First-principles data

Ru2FeSi (space group R-3m) by DFT (r2SCAN) → net spin moment 0.00 μB/atom
HfPdGa$_{2}$ (space group Cmcm) by DFT (r2SCAN) → net spin moment 0.00 μB/atom